Simulation summary

With HSEsol, we obtain for CuRb2Sb (space group Cmcm, no. 63) a calculated smallest direct gap of 1.85 eV, a density of 4.20 g/cm³ and a decomposition energy (negative if stable) of -15 meV atom⁻¹.

With PBE, we obtain for GdNaCs2F6 (space group Fm-3m, no. 225) a magnetic moment per atom of 0.7 Bohr magnetons per atom.

With r²SCAN+U, we obtain for WCrF6 (space group R-3, no. 148) a calculated VBM–CBM gap of 2.4 eV.

With r²SCAN+U, we obtain for FeMnO3 (space group C2/c, no. 15) a heat of formation of -1.8 eV/atom.

Calculations on AgAsF6 (space group R-3m) with HSE06 yield a calculated VBM–CBM gap of 4.8 eV.

With PBE, we obtain for Li4I3Br (space group I-42m) a magnetic moment per atom of 0.0 Bohr magnetons per atom.

With r2SCAN, we obtain for Cs2Al2As2O7 (space group Imm2) a magnetic moment per atom of 0.0 Bohr magnetons per atom.

Calculations on BeNa2C4 (space group P42/nmc, no. 137) with PBEsol yield a magnetic moment per atom of 0.0 Bohr magnetons per atom.

With r²SCAN+D4, we obtain for (Cl2)2·H2O (space group Fdd2, no. 43) a heat of formation of -0.5 eV/atom.

With HSEsol, we obtain for monoclinic K2TeBr6 (space group P21/c) a heat of formation of -1.1 eV/atom.

With r2SCAN, we obtain for GaMnAg2O4 (space group C2/m, no. 12) a heat of formation of -1.4 eV/atom.

Calculations on Mn2O3 (space group Fdd2) with r²SCAN+U+rVV10 yield a density of 5.24 g/cm³ and a decomposition energy (negative if stable) of 54 meV atom⁻¹. Measurements on Mn2O3 (phase not stated) find a density of 4.89 g/cm³ (298 K).

With r2SCAN, we obtain for RhYGe3 (space group I4mm, no. 107) a magnetic moment per atom of 0.0 Bohr magnetons per atom.

With an optimally tuned hybrid (PBE-based), we obtain for TiLi2N2 (space group P-3m1, no. 164) an excess of the minimum direct energy gap over Eg as predicted by the optimally tuned hybrid of 0.66 eV, a tuned short-range Fock exchange fraction α of 14.4 % and a Wannier spread Ω of the orbital used for tuning of 1.77 Å².

With r2SCAN, we obtain for Co2SbTe (space group P-6m2, no. 187) a site magnetic moment (max.) of 1.50 μB, a magnetization of 0.43 T, an abs((N_↑ − N_↓)/(N_↑ + N_↓)) at EF of 46 % and a FM stabilisation energy against the most favourable competing order of 37.7 meV per magnetic atom.

With PBEsol, we obtain for AlCaSi (space group C2/m, no. 12) a heat of formation of -0.4 eV/atom.